First-principles data

CoHfGe$_{2}$ (space group P4/nmm), (110) plane strained biaxially by +3% | PET-OMat-S (machine-learned potential) | lowest optical phonon at the zone centre (negative if imaginary): 78.18 cm⁻¹
YMgSiGe$_{2}$ (space group P3m1) | MACE-MPA-0 (machine-learned potential) | lowest optical phonon at the zone centre (negative if imaginary): 81.05 cm⁻¹
Re2STe3 (space group P-3m1) | r2SCAN+rVV10 | lowest optical phonon at the zone centre (negative if imaginary): 13.41 cm⁻¹
BaCrNiAs2 (space group I-4m2), at 12 GPa | r2SCAN meta-GGA | lowest optical phonon at the zone centre (negative if imaginary): 116.5 cm⁻¹
CdHgZnSe3 (space group Imm2) | Stillinger-Weber (force field) | lowest optical phonon at the zone centre (negative if imaginary): 60.19 cm⁻¹
barium hexafluorostannate (space group Fm$\bar{3}$m), +1.6% (001) biaxial strain, out-of-plane dimension fixed | HSE06 hybrid DFT | lowest optical phonon at the zone centre (negative if imaginary): 42.53 cm⁻¹
Ga$_{6}$Se$_{5}$S (space group P3m1), at 1.5 GPa | HSE06+D3(BJ) | lowest optical phonon at the zone centre (negative if imaginary): 23.89 cm⁻¹
AlCuPdRh (space group F$\bar{4}$3m), (111) plane strained biaxially by +2% | r2SCAN meta-GGA | lowest optical phonon at the zone centre (negative if imaginary): 163.7 cm⁻¹
NiLaGe$_{2}$ (space group R$\bar{3}$m) | r2SCAN meta-GGA | lowest optical phonon at the zone centre (negative if imaginary): 121.0 cm⁻¹ | resistivity from phonons at 300 K (in the basal plane): 17.87 μΩ cm | resistivity from phonons at 300 K (along c): 20.80 μΩ cm | electron-phonon coupling constant λ: 0.242 | electrons' mean free path at 300 K: 11.15 nm
ordered Ba$_{0.5}$Ca$_{0.5}$CuP (space group P$\bar{3}$m1) | HSE06 hybrid DFT | lowest optical phonon at the zone centre (negative if imaginary): 89.06 cm⁻¹
orthorhombic perovskite bismuth indate (space group Pna2$_{1}$), (010) plane strained biaxially by +1.5% | PET-OMat-S (machine-learned potential) | lowest optical phonon at the zone centre (negative if imaginary): 60.17 cm⁻¹
CdLi$_{2}$SiSe$_{4}$ (space group I$\bar{4}$), uniaxial strain ∥ [100]: -2.4% | DFT (PBEsol) | lowest optical phonon at the zone centre (negative if imaginary): 51.46 cm⁻¹